Calculated properties

- intermetallic SrSc4Au5 in P4/mmm: DFT (r2SCAN) states at the Fermi level 0.59 per eV per atom
- intermetallic La14Co3Pt6 in P3m1: DFT (r2SCAN) nearest neighbours (La–Co) 2.36 Å, nearest neighbours (La–Pt) 2.90 Å
- CsNpAs2O8 in P-3: DFT (r2SCAN) electron mass (in the ab plane) 4.3 m_e
- Nb6Sn5 in Immm: DFT (r2SCAN) calculated band gap with spin-orbit coupling 0.00 eV; vs measured: band gap = 0 eV (a metal, no gap)
- AgSeCl4 in C2/c: r2SCAN+rVV10 shifted to the HSE06 gap onset of direct absorption at 10 per μm 1.28 eV, efficiency of an ideal solar cell 0.5 μm thick by direct absorption 22.8 %
- Cs3La2YSe6 (cesium lanthanum yttrium selenide) in C2/m: r2SCAN+rVV10 electron density of states mass 1.3 m_e, effective density of conduction states at 300 K 3.7e+19 per cm³, distance to the next conduction band 0.31 eV, hole mass 1.0 m_e, hole density of states mass 1.9 m_e, effective density of valence states at 300 K 6.8e+19 per cm³
- ZrCaGeO5 in P-1: DFT (r2SCAN) distance to the next valence band 0.03 eV
- intermetallic CaMgAu2Zn2 in P-3m1: DFT (r2SCAN) bulk modulus 69 GPa
- intermetallic Ti2PtAuAl2 in P-6m2: DFT (r2SCAN) volume 15.9 Å³/atom
- Rb3TlTh2S6 in C2/m: r2SCAN with spin–orbit coupling valence spin splitting 0.00 meV, valence spin splitting coefficient α 0.00 eV Å, conduction spin splitting 0.00 meV, conduction spin splitting coefficient α 0.00 eV Å
- Co2OF3 in Imma: hybrid DFT (HSE06) calculated band gap 2.36 eV
- Sr3Al3Ge2 in Cmcm: DFT (r2SCAN) bulk modulus 45 GPa